At the r²SCAN+rVV10 level, cubic TiRu (110)/hexagonal MoTe2 (0001) (remark: this method failed a lab check: work of separation) shows a work of separation of 1.62 J/m². According to r²SCAN+rVV10, orthorhombic AlInN2 (100) [wurtzite (11-20)]/cubic CdS (110) has a work of separation of 1.16 J/m², a shortest distance across of 2.21 Å and an interface dipole of -0.34 eV. At the HSE06 level, a tetragonal MgGeAs2 (110)/tetragonal AgAlSe2 (110) stack, coincidence cell 2 (remark: this method missed its lab check) shows a valence offset (film less substrate) of 0.69 eV and a conduction offset (film less substrate) of -0.09 eV. At the r²SCAN+rVV10 level, cubic Nb3Ge (100)/monoclinic La2SiO5 (100) shows a shortest distance across of 2.11 Å and an interface dipole of 2.00 eV. At the r²SCAN+rVV10 level, hexagonal YCu5 (0001)/orthorhombic RuP2 (010) (remark: this method failed a lab check: work of separation) shows a work of separation of 3.00 J/m². According to r²SCAN+rVV10 with HSE06 band edges, an orthorhombic OsAs2 (101)/cubic Ag3PO4 (100) stack has a valence offset (film less substrate) of 1.47 eV and a conduction offset (film less substrate) of 0.96 eV. At the r²SCAN+rVV10 level, the CaB2N2H10 bilayer shows a work of separation of 0.274 J/m², a shear stiffness of 9.4 GPa/nm and a gap between the layers' outermost nuclei of 0.908 Å. According to r²SCAN+rVV10 with HSE06 band edges, the cubic LaRh2 (110)/monoclinic Zn2V2O7 (021) contact (remark: this method failed a lab check: a barrier's change between two metals on one substrate) has an electron barrier of 0.32 eV and a hole barrier of 3.13 eV. At the r2SCAN level, the PdSb–GaN (000-1) interface shows an interface energy of 1.56 J/m². According to r²SCAN with HSE06 band edges, NiTa on top of a-Al2O3 (remark: a learned potential made the glass; doubtful) has a hole barrier of 4.393 eV. According to HSE06 + SOC, a SiGe (Ge fraction 0.125)/SiGe (Ge fraction 0.4375) heterostructure (substrate: Si0.75Ge0.25(001)) has an electron barrier from the first layer into the second of 0.208 eV, a hole barrier from the first layer into the second of -0.269 eV, a computed first layer's gap of 0.997 eV and a computed second layer's gap of 0.936 eV. According to r²SCAN with HSE06 band edges, the Sr–InAs (110) interface (remark: this method failed a lab check: a barrier's change between two contacts on one III–V crystal; this method failed a lab check: a barrier's change between two nitrides or other such compounds on Si or Ge) has an electron barrier of -0.67 eV and a hole barrier of 0.92 eV.